{"formula": "MnFe2Al", "sg": "I4/mmm, no. 139", "case": "(100)-plane biaxial strain: +1.5%", "xc": "SevenNet-l3i5 (machine-learned potential)", "highest Gamma-point phonon wavenumber of the calculated cell [1/cm]": 398.3, "energy relative to the unstrained structure [meV per atom]": 5.029, "mean in-plane stress (negative in compression) [GPa]": 4.517}
{"formula": "Al3As2Sb", "sg": "Imm2", "xc": "rev-vdW-DF2", "V/N [Å³/atom]": 25.6}
{"formula": "FeCr3S8", "sg": "R-3, no. 148", "xc": "MACE-MPA-0 (machine-learned potential)", "elastic constant C44 [GPa]": 80.20, "Poisson's ratio (Hill)": 0.185, "longitudinal wave velocity of the polycrystalline aggregate [km s⁻¹]": 6.543, "polycrystalline shear wave velocity [km s⁻¹]": 4.066, "θ_D from the mean sound velocity [K]": 541.5}
{"formula": "Co5Cu", "sg": "P-62m, no. 189", "case": "under uniaxial strain of +3.6% in the [1-100] direction, other dimensions fixed", "xc": "GGA-PBEsol", "remark": "doubtful", "uniaxial tensile stress (negative in compression) [GPa]": 11.56}
{"formula": "BaSrZr2O6", "sg": "Amm2, no. 38", "xc": "GGA-PBEsol", "remark": "without LO-TO splitting", "highest optical phonon frequency at Γ [1/cm]": 755}
{"formula": "TaW2ReSe8", "sg": "Pmm2", "case": "+1.6% uniaxial strain along [001]", "xc": "LDA", "D(E) averaged from about 0.4 eV below to about 0.4 eV above E_F [states/eV per atom]": 0.386, "largest on-site spin moment [μB]": 0.001}
{"formula": "HfTa2W2Cr", "sg": "C2/m, no. 12", "xc": "GGA-PBEsol", "mean Hf-site bond distance (CN = 6) [angstrom]": 2.650}
{"formula": "In3Al2As2Sb3", "sg": "R3m, no. 160", "case": "(0001)-plane biaxial strain: +1%", "xc": "GGA-PBE", "a-axis length [angstrom]": 4.488, "cell parameter along the c axis [angstrom]": 54.24, "crystallographic density D_x [g/cm³]": 4.810, "average nearest-neighbor distance [angstrom]": 2.675, "d_min(Al–first shell) [angstrom]": 2.480, "maximum first-shell Al–neighbour separation r_max [angstrom]": 2.728}
{"formula": "TaSbO5", "sg": "I4mm, no. 107", "xc": "r2SCAN+rVV10", "CBM effective mass [m0]": 0.95}
{"formula": "B2NP", "sg": "Pmm2, no. 25", "case": "P = 0.5 GPa", "xc": "PBE+D3(BJ)", "remark": "doubtful: the k-points may have missed a band edge, or a crossing of bands", "CBM effective mass [m0]": 0.57}
{"formula": "Ge2SbGaS5", "sg": "P3m1, no. 156", "xc": "rev-vdW-DF2", "ΔE_f [eV/atom]": -0.42}
{"formula": "α-quartz SiO2", "sg": "P3221", "case": "-1.5% biaxial strain in the (0001) plane", "xc": "PBEsol+D3(BJ)", "energy relative to the unstrained structure [meV per atom]": 1.871, "mean in-plane stress (negative in compression) [GPa]": -1.368}
{"formula": "B31 nickel monosilicide", "xc": "r²SCAN", "remark": "doubtful: the k-mesh, or the interpolation on it, may be too coarse", "D(E) averaged from about 0.2 eV below to about 0.2 eV above E_F [states/eV per atom]": 0.253}
{"formula": "Re3Ir", "sg": "I4/mmm", "case": "+1% biaxial strain in the (001) plane", "xc": "GGA-PBE", "V/N [Å³/atom]": 14.9}
{"formula": "ordered Zr0.75Ti0.25Si", "sg": "Pm, no. 6", "xc": "GGA-PBEsol", "ΔE_f [eV/atom]": -0.96}
{"formula": "BAs (boron arsenide)", "sg": "P63/mmc, no. 194", "case": "(0001)-plane biaxial strain: -3%", "xc": "GFN1-xTB (tight binding)", "theoretical band-gap energy [eV]": 0.00, "measured": "unstrained BAs (zincblende, F-43m): band gap 1.82 eV"}
{"formula": "Mg4SSeTe2", "sg": "P-42m, no. 111", "xc": "LDA", "theoretical minimum direct band gap [eV]": 1.784}
{"formula": "MoS2 (molybdenum(IV) sulfide)", "case": "2D form, in-plane ε_xx = ε_yy = +2.4%", "xc": "GGA-PBE", "average nearest-neighbor distance [angstrom]": 2.432, "geometric thickness (center to center of the outermost atoms) [angstrom]": 3.078, "d_min(Mo–first shell) [angstrom]": 2.432, "maximum first-shell Mo–neighbour separation r_max [angstrom]": 2.432}
{"formula": "Ti (titanium)", "sg": "Im-3m, no. 229", "xc": "RPBE", "theoretical band-gap energy [eV]": 0.00, "measured": "band gap 0 eV (β (bcc), metallic, no gap)"}
{"formula": "Al5P2As2Sb", "sg": "I-4m2, no. 119", "xc": "PW91", "remark": "doubtful", "orientationally averaged effective hole mass (harmonic average) [m0]": 0.414}
{"formula": "Y2CoOsO7", "sg": "Imma, no. 74", "xc": "PBE+U", "largest on-site spin moment [μB]": 2.990}
{"formula": "Hf2Si2SeS", "sg": "P4mm, no. 99", "case": "uniaxial [001] strain of +0.5%", "xc": "HSE", "theoretical band-gap energy [eV]": 0.00}
{"formula": "MnZnO2", "sg": "Pmc21, no. 26", "xc": "PET-OMat-S (machine-learned potential)", "frequency of the lowest Γ-point optical mode (negative values denote imaginary frequencies) [1/cm]": 87.68}
{"formula": "Li2SbNbO6", "sg": "Amm2, no. 38", "xc": "MACE-MPA-0 (machine-learned potential)", "remark": "without LO-TO splitting", "highest optical phonon frequency at Γ [1/cm]": 854}